formula, symmetry, case, method, remark, electron effective mass m* [m0]
Ag2Se3STa2O14, Pm, -, rev-vdW-DF2, doubtful, 0.93
NbSe2Cl2, "P-1, triclinic", "2D form, 2 layers", BEEF-vdW, -, 2.18
Cs2LiAgBrCl3, "Pmm2, orthorhombic", -, r2SCAN, -, 0.39
RbKMn2F6, I-42m, -, PBEsol, not the ground state, 0.47
In2TeS4, "I4/m, tetragonal", -, PBEsol, -, 0.28
SrO4Cl2, Ccce, "sheet, 2 layers", rev-vdW-DF2, -, 0.72
CoI3, "R-3, rhombohedral", "2D form, 2 layers", r2SCAN, doubtful, 6.70
HfSn2S4Se2, C2/m, "sheet, 3 layers", r2SCAN+rVV10, -, 0.62
KAgLa2Cd2F12, "P-6, hexagonal", -, HSE06, -, 0.56
MoReS4, "Pm, monoclinic", -, HSE06+D3(BJ), -, 1.17
V2O5, "P21/c, monoclinic", -, r2SCAN+D3(BJ), -, 0.95
Pb2GeBr6, P-31m, "sheet, 1 layer", r2SCAN+rVV10, -, 0.32
ordered CsK0.5Rb0.5As3, "Fmm2, orthorhombic", -, TASK, -, 1.52
Cs2AgAuF6, "I4/mmm, tetragonal", -, AM05, -, 1.28
Al3B5N5P3, Cm, "sheet, 1 layer", r2SCAN+D3(BJ), -, 0.62
Rb2CaBr4, C2/m, -, HLE17, doubtful, 1.53